Simulation summary

interstitial H near the interface of orthorhombic HfO2(100) on amorphous SiO2, 6.1 Å into the orthorhombic HfO2 from interface 2, bonded to 1 O at charge +1, bonded to 2 Hf at charge -1
functional: TASK
remark: one site in one model; a metastable level in HSE06; the H stays a proton, with its electrons on the stack's own atoms; its depth differs with its charge; the same calculation in HSE06 missed its lab check
defect charge transition energy (+1/0) above the valence band edge of orthorhombic HfO2: 5.22 eV

interstitial H near the interface of orthorhombic HfO2(100) on amorphous Al2O3, 3.5 Å into the amorphous Al2O3 from interface 1, bonded to 1 O at charge +1, bonded to 2 Al at charge -1
functional: HISS
remark: one site in one model; its depth differs with its charge; the same calculation in HSE06 missed its lab check
defect charge transition energy (+1/-1) above the valence band edge of orthorhombic HfO2: 4.79 eV